Simulation summary

Task: estimate the r²SCAN+rVV10 result for Ag(HF2)2 (Fddd, #70).
Answer: main component Vzz of the EFG tensor at F 14.6 ×10²¹ V/m² and EFG asymmetry parameter η at the F site 0.55

Q: What does r²SCAN+U give for Al4Cr2O9 (P-3c1, #165)?
A: The electron DOS effective mass is 16 m_e, the conduction band effective density of states Nc at 300 K is 1.6e+21 per cm³, the gap to the next-higher conduction band in the same spin channel is 0.00 eV, the effective hole mass is 7.6 m_e, the hole DOS mass mdh is 8.1 m_e and the 300 K effective density of valence-band states NV is 5.8e+20 per cm³.

Q: What does r²SCAN give for ScAgSb2 (P4/nmm)?
A: The volume per atom is 22.8 A^3/atom.

Q: What does r²SCAN give for SrYb(OH)2Br2 (P3m1)?
A: The avg. Bader vol. (Sr) is 18.0 Å³, the avg. Bader vol. (Yb) is 16.9 Å³, the avg. Bader vol. (O) is 18.0 Å³, the avg. Bader vol. (H) is 2.6 Å³ and the avg. Bader vol. (Br) is 36.7 Å³.

Q: What does r²SCAN give for CaZrZn (I4/mmm, #139)?
A: The interband imaginary permittivity ε″ at 0.5 eV is 39, the interband imaginary permittivity ε″ at 0.75 eV is 28, the interband imaginary permittivity ε″ at 1 eV is 32, the interband imaginary permittivity ε″ at 1.25 eV is 27, the interband imaginary permittivity ε″ at 1.5 eV is 33 and the interband imaginary permittivity ε″ at 2 eV is 18.

Task: estimate the r²SCAN result for Sr3Pt2Ga4 (C2/m, #12).
Answer: real part of the dielectric constant at a wavelength of 633 nm -2.5 and ε″(633 nm) 15

Task: estimate the r²SCAN result for Ba2ZnReO6 (Fm-3m).
Answer: electron DOS effective mass 6.3 m_e, conduction band effective density of states Nc at 300 K 4e+20 per cm³, gap to the next-higher conduction band in the same spin channel 0.00 eV, E_CBM(opposite spin) − E_CBM 0.21 eV, effective hole mass 3.0 m_e and hole DOS mass mdh 9.3 m_e

Task: estimate the r²SCAN result for TaAuAl (I4mm, #107).
Answer: R at λ = 450 nm 51 %, R at λ = 550 nm 54 %, R at λ = 633 nm 56 % and R at λ = 650 nm 56 %

Q: What does r²SCAN give for RbNiUS3 (Cmcm, #63)?
A: The density of states at the Fermi level with spin-orbit coupling is 0.29 per eV per atom.

Task: estimate the r²SCAN+rVV10 result for C13H11Cl2N (P-1).
Answer: me* 11.00 m_e

Task: estimate the r²SCAN+rVV10 result for Rb2PuCl6 (P63mc).
Answer: size of the spin moment per plutonium atom with spin-orbit interaction included 3.65 μB and total spin moment (SOC included) 3.84 μB per formula unit

Task: estimate the r²SCAN result for FeNi4Pt7 (P-1, #2).
Answer: 3d-projected electron count per Fe site in the occupied bands 6.4, normalized first moment of the occupied Fe 3d projected density of states about EF -3.84 eV, 3d-projected electron count per Ni site in the occupied bands 8.7, normalized first moment of the occupied Ni 3d projected density of states about EF -2.07 eV, 5d-projected electron count per Pt site in the occupied bands 9.0 and normalized first moment of the occupied Pt 5d projected density of states about EF -3.71 eV

Q: What does r²SCAN give for Ta2Zn3Al3 (Pmmm, #47)?
A: The resistivity–mean free path product along the worst axis is 15.6 ×10⁻¹⁶ Ω m².

Q: What does r²SCAN give for BaRhIrGa2 (P4/nmm, #129)?
A: The main component Vzz of the EFG tensor at Ba is -2.20 ×10²¹ V/m², the EFG asymmetry parameter η at the Ba site is 0.00, the size of the Ba NMR quadrupolar coupling CQ is 12.6 MHz, the Ba NQR frequency ν_NQR (highest line) is 6.28 MHz, the main component Vzz of the EFG tensor at Rh is 8.43 ×10²¹ V/m² and the EFG asymmetry parameter η at the Rh site is 0.00.

Q: What does r²SCAN+rVV10 give for orthorhombic copper germanate (Pmma, #51)?
A: The bulk-to-shear modulus ratio is 1.90, the longitudinal sound velocity is 4.55 km/s, the shear sound velocity is 2.53 km/s, the average speed of sound is 2.82 km/s, the Debye temperature θD is 370 K and the minimum lattice contribution to the thermal conductivity is 1.0 W/(m·K).

Task: estimate the r²SCAN result for Pd6Ag2Ge (P-62m, #189).
Answer: absorption cross section per unit volume of a small sphere in water from 400 to 700 nm 19 μm²/μm³ and absorption cross section per unit volume of a small sphere in water from 700 to 1350 nm 4.9 μm²/μm³